- Hg₃Zn₃S₂Te₄ (P3m1, #156): MACE-MPA-0 (machine-learned potential) energy of formation -0.32 eV/atom
- Mg₂AuCu (P4/mmm, #123): HSE06 (remark: doubtful: it includes the strain energy of another functional's geometry) energy of formation -0.35 eV/atom
- Ir₄Sb₄TeSe₃ (R3, #146): PBEsol energy of formation -0.44 eV/atom
- Ti₃TaN₂ (Imm2, #44): HSE06 (remark: doubtful: it includes the strain energy of another functional's geometry) energy of formation -1.27 eV/atom
- Lu₄SiGe₃S₄ (I4̄2m, #121): r²SCAN energy of formation -1.44 eV/atom
- Mo₃In (P4/mmm, #123): PBEsol energy of formation 0.26 eV/atom
- Sc3Tl2InS6 (C2/m): HSE06 (remark: doubtful: it includes the strain energy of another functional's geometry) energy of formation -1.50 eV/atom
- CsRbAuSb (P2₁/m, #11): SCAN+rVV10 energy of formation -0.64 eV/atom
- Zr₄N (Cmmm, #65): PET-OMat-S (machine-learned potential) energy of formation -0.73 eV/atom
- Hg₆S₅Se (R3m, #160): PBEsol energy of formation -0.20 eV/atom
- AlB2-type yttrium diboride: MS0 (remark: doubtful: it includes the strain energy of another functional's geometry) energy of formation -0.57 eV/atom
- KNa₂AuS₂ (Pnnm, #58): HSE06 energy of formation -0.98 eV/atom
- TaRu3 (P63/mmc): PBEsol energy of formation -0.17 eV/atom
- AgCu₂SiS₄ (I4̄2m, #121): r²SCAN energy of formation -0.50 eV/atom
- In₄Ga₂P₅As (P3m1, #156): PET-OMat-S (machine-learned potential) energy of formation -0.25 eV/atom
- InAlPAs (Cc): TM energy of formation -0.32 eV/atom
- CdGaAsS (R3m, #160): PBEsol energy of formation -0.47 eV/atom
- B6As3PSb2 (P1): r²SCAN energy of formation 0.02 eV/atom
- BaAuCu (P6̄m2, #187): r²SCAN energy of formation -0.47 eV/atom
- SnZnS₂ (R3m, #160): LDA energy of formation -0.54 eV/atom
- Cs4SSe (P4/mmm): LAK energy of formation -1.26 eV/atom
- Hf₃Pd (P4/mmm, #123): LAK energy of formation -0.27 eV/atom
- Y₄FeRuNi₂ (I4/mmm, #139): RPA@PBEsol (remark: doubtful: it includes the strain energy of another functional's geometry) energy of formation -0.22 eV/atom
- MoSiB₄ (Immm, #71): r²SCAN energy of formation 0.16 eV/atom